We ran r2SCAN on Cl_O in low-density a-InGaZnO4 (5.53 g/cm³) (site mean) (remark: a learned potential made the glass; not checked against measurements; the sites that gave a value needn't be typical; some of the neutral vacancies are shallow in r2SCAN, and may ionise in a larger cell) and found that its Fermi level, counted upwards from the conduction band minimum, at which the ion takes two electrons and parts into a neutral O vacancy and a distant ion (charge +1) is 0.48 eV.